Computed values

r2SCAN meta-GGA predicts that a (001) slab of chalcopyrite BeSiAs₂ (terminated by a half-occupied layer of As, with BeSi beneath) has a calculated E_gap at the surface of 0.66 eV.
r2SCAN+U gives a (111) slab of orthorhombic Ba₄FeTaO₈ (Cmmm, #65) (O-terminated, with 2 Ba beneath) a calculated E_gap at the surface of 2.21 eV.
r2SCAN meta-GGA predicts that the (102) surface of chalcopyrite GaAlAs2 (I-42d) (ending in GaAlAs2 over GaAlAs2) has a calculated E_gap at the surface of 1.25 eV.
r2SCAN meta-GGA predicts that a (111̄) slab of monoclinic Al₂Si₂O₇ (C2/c, #15) (terminated by 2 O, with AlO beneath) has a calculated E_gap at the surface of 5.53 eV.
r2SCAN meta-GGA gives a (100) slab of cubic Au₂S (Pn3̄m, #224) (terminated by a half-occupied layer of Au, with S beneath) a calculated E_gap at the surface of 1.04 eV.
r2SCAN+rVV10 predicts that a (201̄) slab of monoclinic BaSe₂ (C2/c, #15) (Se-terminated, with Ba beneath) has a calculated E_gap at the surface of 0.20 eV.
r2SCAN+rVV10 predicts that a (101̄1) slab of trigonal SbI₃ (I-terminated, with I and Sb beneath) has a calculated E_gap at the surface of 2.25 eV.
r2SCAN meta-GGA gives the (100) surface of NbVO5 (Pnma) (ending in O over V) a calculated E_gap at the surface of 2.19 eV.
r2SCAN+U gives a (011̄2) slab of rhombohedral Mn₃WO₆ (R3̄, #148) (MnO₂-terminated, with Mn beneath) a calculated E_gap at the surface of 1.85 eV.
r2SCAN+rVV10 predicts that the (101) surface of Sr5Bi2O2 (P4/mmm) (ending in half a plane of Bi over Sr) has a calculated E_gap at the surface of 0.69 eV.
r2SCAN meta-GGA predicts that a (201̄) slab of monoclinic Na₂Cu₂ZrS₄ (C2/m, #12) (Cu-terminated, with Na beneath) has a calculated E_gap at the surface of 0.11 eV.
r2SCAN+rVV10 gives a (001) slab of monoclinic CuC₄N₂H₄Cl₂ (C2/m, #12) (Cl-terminated, with 2 H beneath) a calculated E_gap at the surface of 1.11 eV.
r2SCAN meta-GGA predicts that a (311) slab of cubic Ca₂BiO₄ (Fd3̄m, #227) (terminated by O (out of 4 O), with a half-occupied layer of Ca, 3 O (out of 4 O) and Bi beneath) has a calculated E_gap at the surface of 0.14 eV.
r2SCAN+rVV10 predicts that the (100) surface of In4Te3 (Pnnm) (ending in In over In and InTe3) has a calculated E_gap at the surface of 0.33 eV.
r2SCAN meta-GGA predicts that a (101̄2) slab of trigonal CaMg₂N₂ (P3̄m1, #164) (N-terminated, with Mg beneath) has a calculated E_gap at the surface of 1.40 eV.
r2SCAN meta-GGA predicts that a (001) slab of tetragonal HoBi₂O₄Br (P4/mmm, #123) (terminated by a half-occupied layer of Br, with Bi beneath) (remark: 4f levels left out) has a calculated E_gap at the surface of 1.84 eV.
r2SCAN+U gives the (010) surface of La2NiO4 (Cmce) (ending in O over La) a calculated E_gap at the surface of 2.47 eV.
r2SCAN meta-GGA gives a (0001) slab of trigonal AgSbTeO₆ (P3̄1c, #163) (terminated by a half-occupied layer of Ag, with 3 O beneath) a calculated E_gap at the surface of 0.70 eV.
r2SCAN meta-GGA gives the (110) surface of MgS (F-43m) (ending in MgS over MgS) a calculated E_gap at the surface of 3.91 eV.
r2SCAN+rVV10 predicts that a (010) slab of orthorhombic Ba₄GeSiS₈ (Pmc2₁, #26) (Ba-terminated, with 2 S beneath) has a calculated E_gap at the surface of 2.93 eV.
r2SCAN+rVV10 predicts that a (010) slab of monoclinic BaGa₄Se₇ (Pc, #7) (terminated by a half-occupied layer of Se, with BaGaSe beneath) has a calculated E_gap at the surface of 2.12 eV.
r2SCAN meta-GGA predicts that a (201̄) slab of monoclinic Sr₂Cu₂ZrSe₅ (C2/m, #12) (terminated by a half-occupied layer of ZrSe₂, with Cu beneath) has a calculated E_gap at the surface of 0.16 eV.
r2SCAN+rVV10 gives a (011̄2) slab of rhombohedral BaPb₂(CO₃)₂F₂ (R3̄m, #166) (F-terminated, with PbO and C beneath) a calculated E_gap at the surface of 4.04 eV.
r2SCAN meta-GGA predicts that a (211) slab of cubic Ir₃Si₇ (Im3̄m, #229) (terminated by a half-occupied layer of Si, with 2 Si beneath) has a calculated E_gap at the surface of 0.00 eV.